GdInO3 (P63cm) (temperature: 400) was studied in r2SCAN, where its share of the heat-carrying phonons' scattering that is by four-phonon collisions at 400 K by the Boltzmann equation in r2SCAN equals 4.6 % and its free path beyond which half of the heat is carried at 400 K by the Boltzmann equation in r2SCAN equals 97.6 nm.